Simulation summary

Compound; Symmetry; System; Functional; Remark; Average distance between the defect F atom and 4 neighboring Ge atoms [Å]; Total magnetic moment (spin contribution) [μB]
diamond-cubic Ge; Fd-3m; F at an interstitial site (F_i), at the measured lattice, charge -1, Td symmetry; DFT (r2SCAN); "the cell may be too small; may depend on the cell's size and k-points"; 2.416; 0